Relaxed structures from a DFT study of a Ge dangling bond (backed by two Ge and one Si) near the interface of SiO2 on relaxed Si0.25Ge0.75(001)

They can include metastable forms and reference structures, such as a clean host or a free molecule. Learned potentials proposed many of the starting structures, and made any amorphous part.

A reaction's end (Ge70H6O72Si66), relaxed in HSE06:
214
Lattice="11.2212 0 0 0 11.2212 0 0.0683 0.5976 30.4881" pbc="T T T"
O 10.544 5.582 0.14
O 11.141 0.318 0.369
Ge 6.675 1.169 0.502
Ge 1.666 7.414 0.495
O 5.371 9.294 0.47
O 3.58 11.118 0.454
Si 4.792 4.827 0.731
Si 6.677 6.378 0.749
Si 0.971 1.489 0.815
Si 10.089 10.371 0.828
Si 9.621 4.496 0.917
Si 5.88 8.37 1.726
Si 2.762 0.378 1.822
Ge 5.669 2.933 1.928
Ge 2.903 5.815 1.887
Ge 8.344 0.185 2.031
Ge 0.101 8.644 1.968
Ge 11.052 3.038 2.118
Ge 8.302 5.752 2.351
Ge 4.171 1.606 3.333
Ge 1.457 4.405 3.344
Ge 4.296 7.267 3.293
Ge 7.05 9.818 3.327
Ge 1.582 10.029 3.319
Ge 9.862 7.276 3.431
Ge 9.707 1.594 3.522
Ge 7.002 4.183 3.599
Ge 0.036 0.136 4.748
Ge 5.587 11.306 4.688
Si 2.829 3.006 4.764
Ge 5.564 5.745 4.795
Ge 0.029 5.785 4.783
Si 2.915 8.627 4.75
Si 8.477 8.614 4.833
Si 8.436 2.937 4.995
Ge 1.436 1.594 6.136
Ge 1.473 7.226 6.127
Ge 7.061 7.166 6.146
Ge 6.994 1.484 6.193
Si 4.173 4.364 6.178
Si 9.858 4.38 6.204
Si 4.23 9.975 6.159
Si 9.856 9.982 6.174
Ge 2.846 0.157 7.547
Ge 5.633 8.594 7.54
Ge 0.028 2.984 7.57
Ge 5.588 2.96 7.554
Ge 2.819 5.773 7.566
Ge 8.459 5.764 7.58
Ge 0.027 8.596 7.562
Ge 8.463 11.344 7.583
Ge 4.203 1.579 9.014
Ge 9.841 1.576 8.994
Ge 7.05 4.332 8.985
Ge 1.437 4.36 9.007
Ge 4.223 7.197 8.977
Ge 9.831 7.197 9.006
Ge 7.053 9.95 9
Ge 1.454 9.973 9.002
Si 2.843 2.996 10.4
Si 8.469 2.97 10.382
Ge 11.214 5.74 10.403
Ge 5.61 5.752 10.375
Si 2.857 8.585 10.391
Si 8.434 8.586 10.395
Ge 0.025 11.376 10.414
Ge 5.638 11.376 10.402
Si 9.806 9.96 11.737
Ge 1.463 1.61 11.798
Ge 7.083 1.598 11.786
Si 9.819 4.328 11.775
Si 4.212 4.367 11.764
Ge 1.452 7.156 11.756
Ge 7.028 7.18 11.769
Si 4.238 9.96 11.754
Ge 8.423 5.722 13.14
Ge 11.18 8.544 13.085
Ge 2.909 11.384 13.149
Ge 11.24 3.01 13.213
Ge 5.657 3.054 13.154
Ge 2.827 5.716 13.2
Ge 5.585 8.572 13.188
Ge 8.485 11.363 13.178
Ge 1.392 9.956 14.415
Ge 9.833 7.09 14.548
Ge 4.342 1.605 14.573
Ge 9.841 1.599 14.629
Ge 4.137 7.188 14.635
Ge 7.087 9.919 14.575
Ge 1.448 4.344 14.722
Ge 6.999 4.458 14.677
Si 8.51 8.528 15.929
Si 2.658 8.596 15.917
Ge 0.088 11.35 15.942
Si 2.886 2.872 16.032
Si 8.429 3.017 15.979
Ge 5.76 11.369 15.992
Ge 11.238 5.819 16.126
Ge 5.571 5.919 16.134
Ge 3.77 10.374 17.023
Si 2.046 0.866 17.114
Si 10.313 9.518 17.099
Si 7.219 1.555 17.337
Si 0.828 7.836 17.251
Si 4.27 4.292 17.366
Si 7.067 7.383 17.426
Ge 9.912 4.198 17.475
H 10.932 3.152 17.952
O 8.417 0.913 18.291
O 7.758 6.265 18.372
Si 5.546 2.666 18.531
O 3.307 5.078 18.481
O 6.501 8.535 18.464
H 3.972 10.016 18.493
O 9.896 9.957 18.633
O 1.862 0.824 18.773
O 1.013 7.701 18.899
O 4.366 1.602 18.952
Si 8.889 5.486 19.217
Si 9.014 11.09 19.372
O 0.906 5.216 19.635
Si 2.937 1.593 19.708
Si 2.4 4.633 19.746
O 9.95 6.587 19.774
O 2.304 3.053 19.851
O 6.202 3.176 19.92
Si 0.328 6.692 19.963
Si 6.664 9.159 19.951
O 7.716 10.376 20.03
O 9.973 0.617 20.465
O 8.154 4.807 20.499
O 5.22 9.694 20.485
Si 6.707 4.263 20.98
O 5.598 5.435 21.04
O 7.157 8.018 21.006
O 3.001 5.148 21.138
O 3.199 1.002 21.171
O 3.994 7.524 21.294
O 0.669 7.131 21.472
Si 4.24 5.984 21.704
Si 4.439 9.01 21.738
Si 10.575 11.477 21.936
O 3.147 9.847 22.199
O 10.081 9.963 22.166
O 0.964 11.472 22.173
O 6.842 3.504 22.384
Si 2.571 11.359 22.368
Si 6.95 8.014 22.614
O 5.561 8.82 22.918
O 9.923 1.249 23.023
Si 0.522 6.893 23.057
O 6.897 6.503 23.169
O 4.227 5.804 23.308
O 11.045 5.481 23.402
O 8.169 8.694 23.372
Si 9.691 9.148 23.489
O 10.77 7.993 23.699
O 3.106 0.664 23.802
O 1.955 6.991 23.777
Si 6.575 3.062 23.906
O 5.204 2.236 24.068
O 7.73 2.024 24.333
Si 9.338 1.96 24.347
O 9.88 3.455 24.372
Si 3.224 6.298 24.48
Si 10.149 4.997 24.655
Si 7.184 5.934 24.661
O 6.577 4.432 24.791
O 8.784 5.84 24.825
O 9.711 10.063 24.78
Si 4.088 1.391 24.869
O 2.803 5.02 25.355
O 3.963 7.382 25.416
O 9.791 1.214 25.709
O 3.197 2.448 25.692
O 6.547 6.994 25.719
O 4.756 11.586 25.947
O 10.964 5.154 26.033
Si 10.233 10.914 26.004
H 1.233 8.277 26.136
O 0.625 10.822 26.122
Si 3.216 3.881 26.411
Si 5.202 7.595 26.432
H 1.115 7.716 26.61
O 5.222 9.162 26.859
O 4.646 4.193 27.088
Si 4.513 10.585 27.214
O 9.592 10.291 27.352
O 2.909 10.436 27.375
Si 1.432 11.036 27.512
O 2.174 3.85 27.618
Si 10.714 5.063 27.616
O 1.353 1.381 27.841
O 5.008 6.716 27.776
O 9.214 5.568 27.967
O 10.935 3.539 28.156
Si 5.229 5.173 28.225
O 0.56 6.066 28.32
Si 1.179 2.872 28.4
O 6.786 4.759 28.36
Si 10.307 9.75 28.696
O 0.642 10.229 28.671
O 5.041 11.158 28.655
O 10.345 8.154 28.876
Si 8.058 5.428 29.085
Si 0.162 7.075 29.527
H 7.43 2.316 29.743
O 4.507 4.998 29.66
O 7.526 6.827 29.755
O 9.504 10.392 29.934
O 1.557 2.857 29.962
O 8.659 4.477 30.27
Si 5.099 11.332 30.291
H 2.738 9.027 30.437

A reaction's end (Ge70H6O72Si66), relaxed in HSE06:
214
Lattice="11.2212 0 0 0 11.2212 0 0.0683 0.5976 30.4881" pbc="T T T"
O 10.604 5.541 0.121
O 11.165 0.274 0.391
O 5.557 9.223 0.367
Ge 6.764 1.167 0.485
Ge 1.685 7.397 0.49
Si 4.822 4.807 0.745
O 3.864 11.066 0.733
Si 1.036 1.425 0.782
Si 6.719 6.342 0.771
Si 10.1 10.336 0.833
Si 9.674 4.46 0.895
Si 5.936 8.351 1.712
Si 2.828 0.375 1.898
Ge 5.699 2.903 1.927
Ge 2.93 5.807 1.891
Ge 8.383 0.174 2.049
Ge 0.126 8.624 1.972
Ge 11.12 2.998 2.086
Ge 8.362 5.71 2.346
Ge 1.477 4.4 3.343
Ge 4.312 7.286 3.279
Ge 7.061 9.821 3.331
Ge 1.589 10.027 3.339
Ge 4.195 1.639 3.388
Ge 9.882 7.265 3.436
Ge 9.749 1.596 3.517
Ge 7.025 4.173 3.596
Ge 5.605 11.306 4.706
Ge 0.053 0.137 4.765
Si 2.848 3.034 4.794
Ge 0.048 5.778 4.788
Ge 5.586 5.754 4.78
Si 2.93 8.625 4.758
Si 8.494 8.613 4.832
Si 8.463 2.932 4.991
Ge 1.457 1.597 6.147
Ge 1.492 7.219 6.133
Ge 7.079 7.165 6.146
Ge 7.022 1.482 6.199
Si 4.199 4.386 6.191
Si 9.876 4.376 6.21
Si 4.246 9.973 6.169
Si 9.871 9.979 6.181
Ge 5.65 8.59 7.545
Ge 2.864 0.158 7.557
Ge 0.044 2.982 7.579
Ge 5.61 2.964 7.554
Ge 2.839 5.781 7.582
Ge 8.475 5.762 7.582
Ge 0.044 8.593 7.565
Ge 8.481 11.34 7.594
Ge 4.221 1.584 9.017
Ge 9.855 1.576 9.003
Ge 7.065 4.334 8.992
Ge 1.452 4.361 9.013
Ge 4.239 7.204 8.99
Ge 9.844 7.197 9.01
Ge 7.066 9.949 9.008
Ge 1.467 9.974 9.007
Si 2.857 2.996 10.407
Si 8.482 2.971 10.389
Ge 11.226 5.74 10.409
Ge 5.623 5.753 10.383
Si 2.869 8.59 10.4
Si 8.446 8.586 10.402
Ge 0.038 11.375 10.422
Ge 5.65 11.378 10.408
Si 9.817 9.962 11.744
Ge 1.474 1.612 11.805
Ge 7.094 1.601 11.792
Si 9.829 4.33 11.782
Si 4.223 4.369 11.772
Ge 1.462 7.158 11.761
Ge 7.039 7.181 11.777
Si 4.247 9.966 11.762
Ge 11.19 8.544 13.09
Ge 11.249 3.011 13.221
Ge 5.665 3.054 13.161
Ge 2.834 5.717 13.207
Ge 8.431 5.722 13.15
Ge 5.593 8.574 13.193
Ge 2.917 11.387 13.159
Ge 8.495 11.367 13.184
Ge 1.398 9.958 14.422
Ge 4.347 1.61 14.581
Ge 9.847 1.603 14.638
Ge 9.843 7.092 14.554
Ge 4.141 7.191 14.64
Ge 7.094 9.924 14.578
Ge 1.452 4.347 14.731
Ge 7.004 4.457 14.686
Si 8.516 8.531 15.928
Si 2.662 8.597 15.925
Ge 0.092 11.351 15.949
Si 2.889 2.874 16.042
Si 8.433 3.018 15.993
Ge 5.763 11.37 15.995
Ge 11.243 5.821 16.138
Ge 5.569 5.917 16.138
Ge 3.774 10.377 17.026
Si 2.05 0.866 17.121
Si 10.315 9.52 17.106
Si 7.213 1.555 17.345
Si 0.831 7.84 17.264
Si 4.264 4.298 17.38
Si 7.066 7.387 17.414
Ge 9.911 4.207 17.491
H 10.928 3.161 17.974
O 8.4 0.907 18.306
O 7.758 6.281 18.372
O 6.487 8.547 18.437
Si 5.543 2.673 18.538
O 3.296 5.077 18.497
H 3.976 10.023 18.497
O 9.894 9.959 18.639
O 1.865 0.816 18.779
O 1.013 7.712 18.914
O 4.36 1.617 18.968
Si 8.883 5.505 19.226
Si 9.004 11.082 19.383
Si 2.928 1.597 19.718
O 0.894 5.23 19.653
O 2.274 3.051 19.85
Si 2.381 4.631 19.758
O 9.943 6.606 19.784
O 6.215 3.182 19.918
Si 6.646 9.148 19.934
Si 0.321 6.709 19.98
O 7.713 10.351 20.039
O 9.959 0.616 20.474
O 8.141 4.834 20.508
O 5.205 9.69 20.469
Si 6.699 4.272 20.983
O 5.57 5.426 21.045
O 7.111 7.978 20.969
O 3.193 1.013 21.183
O 2.981 5.129 21.158
O 3.962 7.517 21.263
O 0.655 7.154 21.491
Si 4.214 5.985 21.704
Si 4.417 8.999 21.714
Si 10.569 11.479 21.943
O 3.131 9.842 22.18
O 10.084 9.962 22.171
O 0.958 11.478 22.177
O 6.845 3.509 22.384
Si 2.564 11.355 22.371
Si 6.919 7.976 22.578
O 5.537 8.791 22.893
O 9.918 1.247 23.033
Si 0.49 6.908 23.076
O 6.872 6.475 23.155
O 4.203 5.844 23.312
O 8.154 8.651 23.303
O 10.991 5.497 23.382
Si 9.654 9.143 23.477
O 10.752 8.014 23.733
O 3.108 0.636 23.811
O 1.911 6.985 23.82
Si 6.563 3.058 23.9
O 5.201 2.214 24.039
O 7.723 2.032 24.337
Si 9.329 1.957 24.356
O 9.883 3.448 24.389
Si 3.198 6.303 24.495
Si 10.122 4.999 24.649
Si 7.147 5.924 24.656
O 6.534 4.424 24.791
O 8.745 5.821 24.832
O 9.565 10.064 24.763
Si 4.1 1.372 24.864
O 2.811 5.003 25.352
O 3.916 7.386 25.449
O 9.763 1.198 25.718
O 3.216 2.433 25.686
O 6.507 6.997 25.701
O 10.957 5.181 26.01
O 0.548 10.726 26.039
Si 10.155 10.877 25.982
O 4.787 11.588 25.951
Si 3.221 3.865 26.408
Si 5.175 7.596 26.443
O 5.192 9.16 26.882
O 4.639 4.183 27.106
Si 4.485 10.592 27.212
O 9.518 10.254 27.336
O 2.869 10.468 27.271
Si 1.368 11.011 27.409
O 2.157 3.811 27.593
Si 10.72 5.099 27.595
O 1.194 1.368 27.689
O 5.008 6.708 27.785
O 9.22 5.599 27.955
O 10.919 3.577 28.151
Si 5.238 5.166 28.233
Si 1.132 2.835 28.338
O 0.576 6.109 28.273
O 6.799 4.759 28.355
O 0.595 10.166 28.559
Si 10.258 9.722 28.671
O 4.963 11.162 28.679
O 10.304 8.134 28.908
Si 8.074 5.431 29.077
Si 0.174 7.077 29.511
H 2.524 11.601 29.601
O 4.529 4.99 29.673
H 7.544 2.339 29.755
O 7.538 6.819 29.762
H 1.999 11.11 29.765
O 1.567 2.749 29.885
O 9.509 10.398 29.925
O 8.69 4.474 30.251
Si 5.227 11.298 30.308
H 2.765 9.009 30.44
